Compound & Symmetry & Case & Theory & Remark & Result \\
\hline
cubic GaP$_{2}$ & Pa-3 & - & r²SCAN-L & doubtful & near-Fermi-level density of states (DOS, window half-width ≈ 0.4 eV) 0.426 states/eV per atom \\
SrPbCdO2Cl2 & Cm & - & SevenNet-l3i5 (machine-learned potential) & - & V/N 22.7 Å³ per atom \\
cubic Cr$_{2}$FeMo & Fm-3m & lattice fixed to that of V$_{2}$MoFe & r²SCAN & doubtful & near-Fermi-level density of states (DOS, window half-width ≈ 0.2 eV) 0.717 states/eV per atom; average Fermi velocity 2.450 10⁵ m/s; spin polarization near E$_{F}$ 44.61 %; largest local magnetic moment (spin contribution) 3.063 μB \\
monoclinic AgBa$_{2}$CuO$_{3}$ & Cm & - & MACE-MPA-0+D3(BJ) (machine-learned potential) & - & bulk modulus B$_{0}$ 47 GPa \\
orthorhombic InPt$_{2}$Zn & Pmm2 & biaxial ε$_{∥}$ = +1%, (010) plane & AM05 & - & V/N 16.0 Å³ per atom \\
cubic AlH$_{6}$KLiNa & F-43m & - & r²SCAN & - & crystal density 1.575 g/cm^3; average nearest-neighbor distance 1.968 Å; a-axis length 7.550 Å; average distance between K and its 12 nearest neighbours 2.672 Å; average distance between Na and its 12 nearest neighbours 2.672 Å \\
trigonal BeMgTe$_{6}$Zn$_{4}$ & P3m1 & - & PET-OMat-S (machine-learned potential) & - & C44 16.91 GPa; isotropic Poisson ratio (VRH) 0.300; polycrystalline P-wave velocity 3.698 km s⁻¹; polycrystalline transverse sound velocity 1.976 km s⁻¹; Θ$_{D}$ (elastic) 213.4 K \\
YSc5Al4 & P4/mmm & - & HSE06 & - & computed bandgap energy 0.00 eV \\
trigonal NiO$_{6}$SrTe & P312 & biaxial ε$_{∥}$ = +2.4%, (0001) plane & r²SCAN & - & out-of-plane strain normal to (0001) -2.194 % \\
monoclinic MgSe$_{4}$TeZn$_{4}$ & Cm & - & PBEsol & - & frequency of the lowest Γ-point optical mode (negative values denote imaginary frequencies) 50.59 cm-1 \\
In3Ga3As4P2 & P3m1 & - & vdW-DF-cx & - & E$_{f}$ -0.24 eV per atom \\
trigonal Mo$_{2}$N$_{5}$Nb$_{2}$Ti & P3m1 & - & PET-OMAD-S (machine-learned potential) & without LO-TO splitting & highest-frequency Γ mode without LO–TO splitting 617 cm-1 \\